1. interstitial Si near the interface of Si4O5N2 on Si(001), 1.6 Å into the Si from interface 1, bonded to 1 N + 1 O + 1 Si at charge +2, bonded to 2 Si at charge -1: TASK (remark: one site in one model; a metastable level in HSE06; the defect moves or rebonds away from this site; its depth differs with its charge; the same calculation in HSE06 missed its lab check) E_t − E_v (+2/+1), Si 0.06 eV
2. m-ZrO2, Cl-N pair (Cl_O–N_O), charge +3, spin 1/2, on the O site with 3 Zr at a mean 2.09 Å and the O site with 3 Zr at a mean 2.09 Å, about C1 symmetry, nucleus: N with 1 O at 1.37 Å and 2 Zr at 2.15 to 2.26 Å, part of the defect and with the most spin: r2SCAN on HSE06 geometries (remark: in a test radical the isotropic part was over 25% off the all-electron value) ¹⁴N Fermi contact hyperfine constant 55.9 MHz, axial part b of the ¹⁴N hyperfine interaction (A∥ = a_iso + 2b) 39.5 MHz
3. a single Al adatom at a close-packed step of Pt(100): transition-state theory on r2SCAN+rVV10 (remark: this method missed its lab check on barriers; the program warned about an electronic state) k_edge per path for hopping along the step foot (T = 25 °C) 0.30 s⁻¹, k_edge per path for hopping along the step foot (T = 100 °C) 140 s⁻¹, k_edge per path for hopping along the step foot (T = 250 °C) 170000 s⁻¹, k_edge per path for hopping along the step foot (T = 400 °C) 8.4e+06 s⁻¹
4. hexagonal Zr (P6_3/mmc), Zn dissolved: PBEsol on r2SCAN geometries (remark: the same calculation in r2SCAN missed its lab check; this route is in doubt) Q_int (equilibrium, from the most stable site) 2.09 eV
5. monoclinic HfO2, N-N pair (N_O–N_O), O sites: CN = 3 to Hf, d_avg = 2.08 Å, and CN = 3 to Hf, d_avg = 2.08 Å, M = 0 μB (q = 0), 1 μB (q = -1), metastable at q = -1: HSE06 + one-dimensional multiphonon theory (remark: it has rearranged away from the named sites; one charge is never the lowest (negative U); such values missed their lab check badly, and real capture can be far faster) direct non-radiative multiphonon capture cross-section for electrons at room temperature, defect initially in charge state 0 7e-16 cm², direct non-radiative multiphonon capture cross-section for electrons at 150 K, defect initially in charge state 0 8.9e-16 cm², direct non-radiative multiphonon capture cross-section for electrons at 450 K, defect initially in charge state 0 6e-16 cm², direct multiphonon rate coefficient for electron capture at room temperature into the defect with initial charge q = 0 6.6e-09 cm³/s, apparent activation energy for thermally activated electron capture, from σ_n(T) near 300 K, capture at charge 0 -0.01 eV
6. the reaction CH3OH* → CH3O* + H* on Ru(0001) precovered with 2.5 acac per nm², 1.59 nm² cell, acac: acetylacetonate: r2SCAN+rVV10//rev-vdW-DF2 (remark: the same calculation in rev-vdW-DF2 missed its lab check on clean surfaces' barriers; any barrier to entering the layer is left out) apparent activation energy relative to the gas-phase reactant -0.22 eV
7. amorphous ternary oxide containing gallium and zinc in a mole ratio of 1 to 2, Zn atom (bonded to 4 O; 3.90 Å from the defect) at an O vacancy (charge +2; the missing O was bonded to 1 Ga and 2 Zn; nearest metals Zn at 2.1 Å, Zn at 2.1 Å, Ga at 2.5 Å, Zn at 2.9 Å and Zn at 3.3 Å): r²SCAN (remark: such values missed their lab check; a learned potential made the glass; includes a lasting rearrangement of the glass) ⁶⁷Zn quadrupole coupling constant (C_Q) -11.3 MHz, EFG asymmetry parameter η 0.27
8. gaseous Mo(CO)5(py), name: pentacarbonyl(pyridine)molybdenum: B2GP-PLYP-D3(BJ)//ωB97X-D3(BJ) (remark: not checked against measurements) vertical ionization energy 7.60 eV, adiabatic ionisation potential (AIP) 7.39 eV, E(neutral) − E(anion) with both at the neutral equilibrium geometry 0.35 eV, adiabatic electron affinity 0.66 eV, VDE of the anion 0.71 eV